{"compound": "ScPo₂", "space_group": "P3̄m1", "method": "vdW-DF-cx", "net moment [μB/atom]": 0.00}
{"compound": "LiGdHg₂₂Cd₈S₃₂", "space_group": "P4̄2m", "method": "DFT-r2SCAN", "remark": "the magnetic order is undecided", "net moment [μB/atom]": 0.11}